Computed values

With r2SCAN+D3(BJ), we obtain for Hf2ZrSSe5 (space group Cm) a lattice constant a of 6.483 Å, a lattice constant b of 11.22 Å, a lattice constant c of 6.164 Å, a density of 6.480 g/cm³, a mean distance to the nearest neighbour of 2.612 Å and a β of the conventional cell of 90.08 °.

With DFT-r2SCAN, we obtain for B1 MgTe a lattice constant a of 5.944 Å, a density of 4.804 g/cm³, a mean distance to the nearest neighbour of 2.972 Å, a shortest distance from Mg to its first shell of neighbours of 2.972 Å and a longest distance from Mg to its first shell of neighbours of 2.972 Å. When MgTe (wurtzite, P63mc) is measured, the density is 3.85 g/cm³.

Calculations on zincblende GaN with DFT-r2SCAN yield a lattice constant a of 4.507 Å, a density of 6.074 g/cm³, a mean distance to the nearest neighbour of 1.952 Å and a mean distance from N to its 4 nearest neighbours of 1.952 Å. Experimentally, it has a = 4.52 Å (β) and a density of 6.095 g/cm³ (zincblende).

Calculations on FeNi7 (space group Fm-3m) with DFT-r2SCAN yield a lattice constant a of 6.992 Å, a density of 9.067 g/cm³ and a mean distance to the nearest neighbour of 2.472 Å.

With DFT-r2SCAN, we obtain for Y3GeSe2 (space group C2/m) a lattice constant a of 7.101 Å, a lattice constant b of 12.39 Å, a lattice constant c of 4.118 Å, a density of 5.590 g/cm³, a mean distance to the nearest neighbour of 2.868 Å and a mean distance from Se to its 6 nearest neighbours of 2.936 Å.

With DFT-r2SCAN, we obtain for CdZn2SSe2 (space group Cm) a lattice constant a of 13.44 Å, a lattice constant b of 4.021 Å, a lattice constant c of 5.743 Å, a density of 5.115 g/cm³, a mean distance to the nearest neighbour of 2.416 Å and a β of the conventional cell of 115.0 °.

With DFT-r2SCAN, we obtain for MgPtPd2 (space group P4/mmm) a lattice constant a of 3.952 Å, a lattice constant c of 3.889 Å, a density of 11.82 g/cm³, a mean distance to the nearest neighbour of 2.772 Å, a shortest distance from Pt to its first shell of neighbours of 2.772 Å and a longest distance from Pt to its first shell of neighbours of 2.794 Å.

Calculations on Sc2ZnGa (space group Fm-3m) with DFT-r2SCAN yield a lattice constant a of 6.661 Å, a density of 5.057 g/cm³ and a mean distance to the nearest neighbour of 2.884 Å.

With r2SCAN+D3(BJ), we obtain for MoSTe (space group Cm) (+1.5% uniaxial strain along [010]) a lattice constant a of 13.82 Å, a lattice constant b of 3.401 Å, a lattice constant c of 10.05 Å, a density of 6.379 g/cm³, a mean distance to the nearest neighbour of 2.502 Å and a shortest distance from Mo to its first shell of neighbours of 2.379 Å.

With r2SCAN+rVV10, we obtain for AlSnTe3 (space group P-31m) (+1% isotropic strain within the (0001) plane) a lattice constant a of 7.206 Å, a lattice constant c of 7.275 Å, a density of 5.365 g/cm³, a mean distance to the nearest neighbour of 2.784 Å, a shortest distance from Te to its first shell of neighbours of 2.775 Å and a longest distance from Te to its first shell of neighbours of 2.859 Å.

Calculations on ordered Sn0.5Ge0.5Se0.5Te0.5 (space group P21/m) (uniaxial strain ε = +1% along [010]) with r2SCAN+rVV10 yield a lattice constant a of 4.787 Å, a lattice constant b of 4.136 Å, a lattice constant c of 11.41 Å, a density of 5.849 g/cm³, a mean distance to the nearest neighbour of 2.696 Å and a shortest distance from Te to its first shell of neighbours of 2.783 Å.

With r2SCAN+rVV10, we obtain for Sn3Ge3Se2Te4 (space group Cm) (under 1.5 GPa) a lattice constant a of 21.81 Å, a lattice constant b of 4.203 Å, a lattice constant c of 7.508 Å, a density of 6.338 g/cm³, a mean distance to the nearest neighbour of 2.839 Å and a shortest distance from Ge to its first shell of neighbours of 2.822 Å.